We ran RPBE on the Ni2Se (010) surface (Cmcm) and found that its H adsorption energy (RPBE) is 0.07 eV, its S adsorption energy (RPBE) is 1.443 eV and its difference in energy of adsorption (H minus S) at the GGA-RPBE level is -1.37 eV. We ran PBE0 on Mn16TiSi15O48 (P1) (remark: the magnetic order is undecided) and found that its largest site-resolved magnetic moment is 4.25 μB, its net magnetization is 0.00 T and its lowest energy among non-FM spin configurations, referenced to FM is -23 meV per magnetic atom.